First-principles data

An isolated [2-1-10] nanowire with a diameter of 0.61 nm, made of cobalt (space group P63/mmc, #194) (7 atoms per unit cell) was studied in RPBE on rescaled PBEsol geometries (remark: this method missed its lab check on elements' work functions), where its work function equals 4.22 eV.
Within rev-vdW-DF2, CN on CoSi(100) with mixed Co/Si termination (1.17 nm² surface supercell) (remark: at best metastable in rev-vdW-DF2; a forced packing, past saturation) is found to have a Φ(θ = 13.7 nm⁻²) of 9.08 eV and an average Bader charge per adsorbate at a coverage of 13.7 nm⁻² of -0.62 e.
Within rev-vdW-DF2, an adlayer of Cp on Ru/Si-terminated CsCl-type RuSi(110) (1.7 nm² surface supercell) is found to have a Φ(θ = 2.4 nm⁻²) of 3.78 eV, an average Bader charge per adsorbate at a coverage of 2.4 nm⁻² of -0.81 e, a Φ(θ = 2.9 nm⁻²) of 3.94 eV, an average Bader charge per adsorbate at a coverage of 2.9 nm⁻² of -0.72 e, a Φ(θ = 3.5 nm⁻²) of 4.00 eV and an average Bader charge per adsorbate at a coverage of 3.5 nm⁻² of -0.66 e.
the nickel (111) surface with adsorbed PF3 (0.85 nm² surface supercell) was studied in rev-vdW-DF2, where its Φ(θ = 4.7 nm⁻²) equals 5.55 eV, its average Bader charge per adsorbate at a coverage of 4.7 nm⁻² equals 0.00 e, its Φ(θ = 5.9 nm⁻²) equals 5.89 eV and its average Bader charge per adsorbate at a coverage of 5.9 nm⁻² equals -0.02 e.